Calculated properties

crystal; space group; case; functional; volume per atom [Å³ per atom]
Cd2 Ra1 Sb2; P-3m1, no. 164; at 6 GPa; r2SCAN meta-GGA; 30.3
WSnS2Se2; R3m; -; rVV10; 22.4
F1 Ga1 S1; R3m, no. 160; at 6 GPa; HSE06+D3; 17.0
Au3 Pt1; P4/mmm, no. 123; -; HSE06 hybrid DFT; 16.9